Au4 Mg1 Ti1(101) (space group P4/mmm), t_film = 12.7 Å by r²SCAN -> density of states within about 0.2 eV of the Fermi level 0.693 states/eV per atom
Cu1 Pt4 (space group R-3m) by BEEF-vdW -> density of states within about 0.2 eV of the Fermi level 1.321 states/eV per atom
Ba8Ca (space group I4/mmm), (001) surface, 9.4 Å film by r²SCAN+SOC -> density of states within about 0.2 eV of the Fermi level 1.527 states/eV per atom
Ag1 Rh1 Sr4(010) (space group C2/c), t_film = 14.4 Å by r²SCAN+D3(BJ)-ATM -> density of states within about 0.2 eV of the Fermi level 0.642 states/eV per atom
MgSc3In2, (10-10) film, about 9 Å thick ({211} on the underlying cubic axes), with Al for the outermost In by LDA -> density of states within about 0.2 eV of the Fermi level 1.169 states/eV per atom
AgCu2 (space group P-3m1), (11-20) surface, 6.7 Å film by GGA-PBEsol (remark: doubtful: the k-mesh, or the interpolation on it, may be too coarse) -> density of states within about 0.2 eV of the Fermi level 0.265 states/eV per atom
CaAl4 (space group I4/mmm), (100) surface, 4.3 Å film by GGA-PBEsol (remark: doubtful) -> density of states within about 0.2 eV of the Fermi level 0.588 states/eV per atom
Al1 B1 Ta1(100) (space group Cmcm), t_film = 8.2 Å by HSE -> density of states within about 0.2 eV of the Fermi level 0.534 states/eV per atom